BaAs2O6 (P-31m, No. 162) was studied in r2SCAN, where its bulk modulus equals 120 GPa.

Within r2SCAN, PdScSi (Pnma, No. 62) is found to have a bulk modulus of 135 GPa.

Within r2SCAN, Al2Ba3Ge3 (P-62m, No. 189) is found to have a bulk modulus of 36 GPa.

NaBaSn2 (Pnma) was studied in r2SCAN+rVV10, where its bulk modulus equals 28 GPa.

In4Zr3Li (I4/mmm, No. 139) was studied in PBEsol, where its bulk modulus equals 90 GPa.

Within PBEsol, HoFeC2 (Amm2) is found to have a bulk modulus of 184 GPa.

Within r2SCAN+U+rVV10, VCrO5 (P4/n, No. 85) is found to have a bulk modulus of 48 GPa.

Within r2SCAN, SnCu2Tl2S4 (Ibam, No. 72) is found to have a bulk modulus of 38 GPa.

CdAg2Mg (Fm-3m, No. 225) was studied in r2SCAN, where its bulk modulus equals 81 GPa.

Cd2HgSeS2 (Cmc2_1, No. 36) was studied in r2SCAN+rVV10, where its bulk modulus equals 59 GPa.

Within r2SCAN, A15 SnZr3 is found to have a bulk modulus of 106 GPa.

Within r2SCAN, sulfoapatite Ba10P6O24S is found to have a bulk modulus of 66 GPa.

Within r2SCAN, BaAuSi (P213) is found to have a bulk modulus of 63 GPa.

Within r2SCAN+rVV10, Ti3GeO8 (Immm, No. 71) is found to have a bulk modulus of 244 GPa.

Within r2SCAN+rVV10, CuNiS2 (Cmc21) is found to have a bulk modulus of 92 GPa.

UCd2O5 (C2/c, No. 15) was studied in r2SCAN, where its bulk modulus equals 113 GPa.

Within r2SCAN, Au4SiO4 (P4_2/n, No. 86) is found to have a bulk modulus of 90 GPa.

Within r2SCAN, Ga2Co5Mn (I4/mmm, No. 139) is found to have a bulk modulus of 190 GPa.

Within r2SCAN+rVV10, CdGa4P4S (R3m) is found to have a bulk modulus of 84 GPa.

Within r2SCAN+rVV10, monoclinic NaSbS2 (C2/c) is found to have a bulk modulus of 30 GPa.

Tb4RhIn (F-43m) was studied in r2SCAN, where its bulk modulus equals 65 GPa.

Zn5Dy4Ca (P4/mmm, No. 123) was studied in r2SCAN, where its bulk modulus equals 59 GPa.

CuGeAsS (Pca2_1, No. 29) was studied in r2SCAN, where its bulk modulus equals 75 GPa.

Within r2SCAN, Tb2Ni3B6 (Cmmm) is found to have a bulk modulus of 197 GPa.